Calculated properties

Formula & Symmetry & Functional & Remark & ΔH$_f$ [eV per atom] & experiment \\
\hline
cubic ZrPtZnIn & F$\bar{4}$3m, cubic & MS2 & doubtful: it includes the strain energy of another functional's geometry & -0.60 & - \\
hexagonal Hf$_2$Ta$_2$Al$_3$ & P6/mmm, hexagonal & HSE06 hybrid DFT & - & -0.26 & - \\
Ba2HfS2Se2 & I4/mmm & SG4 & - & -1.89 & - \\
ErTeF & P4/nmm & DFT (PBEsol) & - & -2.48 & - \\
Na2AuCuSe2 & C2/m & r2SCAN+D3(BJ)-ATM & - & -0.66 & - \\
orthorhombic ordered Ba$_{0.5}$Ca$_{0.5}$Cu$_2$Si$_2$ & Cmmm, orthorhombic & r2SCAN meta-GGA & - & -0.32 & - \\
orthorhombic In$_3$TiAl$_2$Sb$_6$ & Pmm2, orthorhombic & HSE06 hybrid DFT & - & -0.20 & - \\
hexagonal Ti$_2$PtNiAl$_2$ & P$\bar{6}$m2, hexagonal & DFT (PBEsol) & - & -0.71 & - \\
BaCaPtAl & R3m & SevenNet-l3i5 (machine-learned potential) & - & -0.71 & - \\
trigonal SrGe$_2$Te$_3$ & P$\bar{3}$m1, trigonal & rev-vdW-DF2 & - & -0.63 & - \\
orthorhombic NbMo$_2$In$_9$ & Fmmm, orthorhombic & r2SCAN meta-GGA & - & 0.14 & - \\
VSi4C5 & P3m1 & HSE06 hybrid DFT & doubtful: it includes the strain energy of another functional's geometry & -0.17 & - \\
rhombohedral KMg$_2$Cd$_2$As$_3$ & R$\bar{3}$m, rhombohedral & PET-OMat-S (machine-learned potential) & - & -0.46 & - \\
trigonal Hf$_3$C$_2$N & P$\bar{3}$m1, trigonal & vdW-DF-C09 & - & -1.53 & - \\
ZnGa2Se4 & P-42m & AM05 & - & -0.62 & - \\
monoclinic NaLiCdO$_2$ & C2/m, monoclinic & MACE-MPA-0+D3(BJ) (machine-learned potential) & - & -1.53 & - \\
orthorhombic ordered LaCo$_2$BSi$_{0.5}$Ge$_{0.5}$ & Amm2, orthorhombic & SOGGA & - & -0.57 & - \\
Y2ZnAl6 & C2/m & optPBE-vdW & - & -0.41 & - \\
orthorhombic Fe$_3$RuGa$_{12}$ & Amm2, orthorhombic & r2SCAN+rVV10 & - & -0.18 & - \\
monoclinic Ta$_2$RuCN$_2$ & Pm, monoclinic & PET-OMAD-S (machine-learned potential) & - & -0.29 & - \\
alpha-platinum dioxide & P$\bar{3}$m1, trigonal & r2SCAN+rVV10 & - & -0.61 & PtO2 (phase not stated): formation enthalpy = -133.3 kJ/mol \\
Ti2Pt2Cu2InAl & P-4m2 & BEEF-vdW & - & -0.56 & - \\
trigonal BaMgZn$_2$Al$_2$ & P$\bar{3}$m1, trigonal & DFT (PBEsol) & - & -0.19 & - \\
cubic NaLuRuH$_6$ & F$\bar{4}$3m, cubic & SCAN & doubtful: it includes the strain energy of another functional's geometry & -0.58 & - \\
cubic RhIrAl$_2$ & Fm$\bar{3}$m, cubic & BEEF-vdW & - & -1.03 & - \\
rhombohedral ScSb$_3$Se$_6$ & R3m, rhombohedral & rVV10 & - & -0.59 & - \\
rhombohedral SrSnF$_6$ & R$\bar{3}$, rhombohedral & SevenNet-l3i5 (machine-learned potential) & - & -3.12 & - \\
trigonal Ti$_6$CN$_5$ & P$\bar{3}$1m, trigonal & PET-MAD-S 1.6 (machine-learned potential) & - & -1.72 & - \\
rhombohedral Al$_7$P$_2$As$_3$Sb$_2$ & R3m, rhombohedral & PET-MAD-S 1.6 (machine-learned potential) & - & -0.50 & - \\
tetragonal BaMnSn & P4/nmm, tetragonal & rVV10 & - & -0.23 & - \\
Ag2IrNiCu2Al2 & P-4m2 & r2SCAN meta-GGA & - & -0.13 & - \\
trigonal ordered Sn$_{0.2}$Si$_{0.8}$C & P3m1, trigonal & HSE06 hybrid DFT & doubtful: it includes the strain energy of another functional's geometry & 0.03 & - \\